Ru in place of Cu at the Σ = 5 (310) symmetric tilt grain boundary (tilt axis [001]) in θ-CuAl2, solute on the Cu site 2.0 Å away from the interface plane, boundary area of 0.91 nm² per solute atom / DFT-r2SCAN (remark: not checked against measurements) / energy of the segregated solute minus that of the solute on a substitutional site in bulk CuAl2 -0.01 eV